Calculated properties

compound & symmetry & case & theory & remark & result \\
\hline
wurtzite AlN & P63mc & interstitial C, net spin 0 μB at charge +4 and 1 μB at charge +3 & HSE06 hybrid DFT & one charge is never the lowest (negative U); the same atoms are lower as another defect; an unsure charge correction; such barriers missed their lab check, and real ones can be far lower & classical barrier to hole trapping by the defect in charge state +3, from configuration-coordinate curves 0.01 eV; Marcus barrier for hole capture in charge state +3 0.00 eV \\
Ta(CH3NCH2)(N(CH3)2) surface species on Si-terminated TaSi2(10-12) & - & - & r2SCAN+rVV10//rev-vdW-DF2 & the same calculation in rev-vdW-DF2 missed its lab check & reaction energy to form it from solid tantalum and gaseous CH4, NH3 and H2 2.26 eV \\
clean (110) facet of W & - & reaction MoCl5 → MoCl4* + Cl* at a full inhibitor layer of bis(dimethylamino)dimethylsilane (bound by SiMe2(NMe2)2 → SiC4H12N* + C2H6N*; 1.3 per nm²), less one molecule per cell,, 1.48 nm² periodic slab, gas held at 10 Pa & transition-state theory on rev-vdW-DF2//r2SCAN+rVV10 & not checked against measurements; the product can fall back, so it assumes a further step that takes 1 s; with estimated vibrations & log10 of the site-normalised net rate (s⁻¹) at 250 °C, parallel reactions not considered -0.8; log10 of the site-normalised net rate (s⁻¹) at 400 °C, parallel reactions not considered -0.5; log10 of the site-normalised net rate (s⁻¹) at 550 °C, parallel reactions not considered -0.2 \\
amorphous InGaZnO4 (a-InGaZnO4) & - & O atom (neighbours Ga at 1.91 Å (which has 5 O), In at 2.11 Å (5 O), In at 2.15 Å (6 O); 2.41 Å from the defect) at an O vacancy (charge 0; the missing O was bonded to 1 In and 3 Ga; nearest metals Ga at 1.8 Å, Ga at 2.3 Å, Ga at 2.3 Å, In at 2.4 Å and Ga at 3.6 Å) & HSE06 on r2SCAN geometries & such values missed their lab check; a learned potential made the glass; it may ionize in a larger cell & NQCC C_Q for ¹⁷O 6.38 MHz; asymmetry ηQ of the quadrupole coupling tensor 0.09 \\
layered hexagonal (held flat) AlN with B on 8.33% of the cation sites and Lu on 8.33% of the cation sites & - & stress-free, one quasi-random Al40B4Lu4N48 cell & r2SCAN+rVV10 & - & CN_eff(N) 3.6; average bond length lav of N 1.865 Å \\
Sn–I pair (neutral atoms, isolated) & - & lowest electronic state obtained, classical binary collision, repulsive part of the potential only, iodine on tin at rest, incident energy in the lab frame & scalar-relativistic r2SCAN & not checked against measurements & nuclear stopping cross section per target atom at a projectile energy of 207 eV 602 eV Å²; nuclear stopping cross section per target atom at a projectile energy of 621 eV 1160 eV Å²; nuclear stopping cross section per target atom at a projectile energy of 2069 eV 2190 eV Å²; nuclear stopping cross section per target atom at a projectile energy of 6207 eV 3510 eV Å² \\
silver & - & titanium-vacancy complex (V_Ag–Ti_Ag), lowest-energy state along the hop path & DFT (PBEsol) & a rival form or path lies close; this method missed its lab check & V_rel -5.6 Å³ \\
Si substituting for Sc at the coincidence interface of Al3Sc(111) with N-terminated WC-type TaN(0001) & - & A = 0.87 nm² per solute, coincidence lattice of 1:4 surface meshes, azimuthal rotation 0°, TaN strained by -1.6% and -1.6% & r2SCAN meta-GGA & not checked against measurements; an idealized interface, with no sites tried inside the TaN; the conductor would break within itself first; the fracture surfaces are metastable & free-surface segregation energy (substitutional, bulk Al3Sc reference, solute on the Al3Sc fracture face, negative = binding) -0.99 eV \\
N2H4* + O* → NH2NH* + OH* step on the (10-11) surface of Ru & - & - & r2SCAN+rVV10//rev-vdW-DF2 & the same calculation in rev-vdW-DF2 missed its lab check; the barrier may be too low, as DFT didn't follow the whole path & activation energy relative to the separately adsorbed reactants 0.58 eV \\
the aqueous cleavage of the Si-O bond of Si(NHSiH3)2(OH)-OSiH3 (a cluster model of silicon oxynitride) by water & - & 3 further explicit waters, in pure water, associative path & r2SCAN-D4/SMD//B3LYP-D4 & this method missed its lab check & Gibbs free energy of association of the separated reactants into the reactant complex at 25 °C 12.0 kJ/mol; relative Gibbs energy of the intermediate adduct (25 °C, separated reactants taken as zero) 71.8 kJ/mol; ΔG of the product complex vs. separated reactants (25 °C) 22.4 kJ/mol \\
In-Ga-Zn oxide (amorphous, 5:1:3 metal atomic ratio) & - & O atom (bonded to 4 In; 3.75 Å from the defect) at an O vacancy (charge 0; the missing O was bonded to 1 Ga and 2 Zn; nearest metals Ga at 1.6 Å, Zn at 1.7 Å, Zn at 1.8 Å, In at 3.0 Å and Ga at 3.4 Å) & r2SCAN meta-GGA & such values missed their lab check; a learned potential made the glass & NQCC C_Q for ¹⁷O -1.55 MHz; asymmetry ηQ of the quadrupole coupling tensor 0.79 \\
GaCl3 adsorbed on bare Si(100), with buckled dimers (p(2×2)) & - & coverage 0.85 per nm², intact & ωB97M-V//r2SCAN+rVV10 & the same calculation in r2SCAN+rVV10 missed its lab check; partly dissociated, with a bond stretched by over 18%; counts from the monomer, though the vapour can be largely dimers; at best metastable, as a reacted form is lower in r2SCAN+rVV10 & E_ads (negative for stable adsorption) -2.59 eV \\
SiN adsorbed on Al/Co-terminated CoAl(110) & - & - & rev-vdW-DF2 & - & nearest surface Al distance from adsorbate N 1.82 Å; nearest surface Co distance from adsorbate N 1.99 Å; nearest surface Co distance from adsorbate Si 2.56 Å; nearest surface Al distance from adsorbate Si 2.62 Å; length of the N–Si bond in the adsorbed state 1.69 Å \\
SiH3SiHSiH3(ads) on CoSi2(111) (Si-term., 6.3 CH2CHCH2/nm² preadsorbed) & - & 1.12 nm² surface supercell & optB88-vdW//rev-vdW-DF2 & the same calculation in rev-vdW-DF2 missed its lab check on clean surfaces; the surface itself rearranges; an adsorbed state may be short-lived; the search may have missed a lower arrangement of the layer & E_form using SiH4 gas and H2 gas as references 0.94 eV \\
bare TiN(100) slab & - & reaction MoCl5 → MoCl4* + Cl* at a full inhibitor layer of benzenethiol (bound by PhSH → C6H5S* + ½ H2; 2.8 per nm²), less one molecule per cell,, 1.78 nm² surface unit cell & r2SCAN+rVV10 & an unconfirmed saddle; the inhibitors move aside, over an unknown barrier & dTS(Mo–Cl), reacting atoms 3.57 Å; dTS(Mo–Ti), reacting atoms 2.83 Å; dTS(Cl–Ti), reacting atoms 2.41 Å \\
the gas-phase reaction BiH2(NHMe) → BiH2 + NHMe & - & - & a collision-limit estimate on r2SCAN-D4//PBE0-D3(BJ) & not checked against measurements & common logarithm of an upper bound on the high-pressure-limit rate constant in s⁻¹ at 200 °C -0.5; common logarithm of an upper bound on the high-pressure-limit rate constant in s⁻¹ at 300 °C 2.8; common logarithm of an upper bound on the high-pressure-limit rate constant in s⁻¹ at 400 °C 5.0 \\